Calculations on a free-standing (111) slab of nonpolar orthorhombic (Pbcn) ZrO2 with 5 cation layers (indices for (a, b, c) = (5.0, 5.6, 5.2) Å, 1 HF(ads) per 48 Å² on each side) with r2SCAN+rVV10 (remark: not checked against measurements; the Pbcn crystal isn't quite a minimum; it may have no barrier to the lower form; sensitive to the arrangement of H; only metastable) yield a percent change in the distance between cation planes 1 and 2 with respect to the bulk (counting from the side with the higher vacuum level) of -6.1 %, a percent change in the distance between cation planes 2 and 3 with respect to the bulk (counting from the side with the higher vacuum level) of -4.4 %, a percent change in the distance between cation planes 3 and 4 with respect to the bulk (counting from the side with the higher vacuum level) of -2.4 % and a percent change in the distance between cation planes 4 and 5 with respect to the bulk (counting from the side with the higher vacuum level) of 1.4 %.